the step in which adsorbed Rh(C₂H₅)(CO)₂ and adsorbed H react to give adsorbed Rh(CO)₂ and adsorbed C₂H₆ on Al/Rh-terminated RhAl(110) was studied in r2SCAN+rVV10//rev-vdW-DF2 (remark: the same calculation in rev-vdW-DF2 missed its lab check), where its activation energy relative to the separately adsorbed reactants equals 0.54 eV. Within RPBE//rev-vdW-DF2, the surface reaction CHCHCHCHCHCH(ads) + O(ads) → CHCHCHCHCHC(ads) + OH(ads) on Rh(111) is found to have an activation energy relative to the separately adsorbed reactants of 1.49 eV.